Computed values

r2SCAN gives trigonal intermetallic La2Pt4GaAl (P-3m1) a width of the hyperbolic region of 0.00 eV and an interband ε_2 averaged over 800–2500 nm of 37.
r2SCAN predicts that ψ-Au3In2 has a width of the hyperbolic region of 0.00 eV and an interband ε_2 averaged over 800–2500 nm of 42.